{"compound": "monoclinic Hf4 K2 Mo3 O24 Si3", "space_group": "No. 5", "method": "HSE06 hybrid DFT", "theoretical band gap [eV]": 4.09}
{"compound": "KSrBiTeO6", "space_group": "P-1", "system": "temperature: 300, bands: hse06, carriers: holes, doping: 19", "method": "perturbation theory (r²SCAN)", "electronic permittivity, as AMSET was given it": 4.7}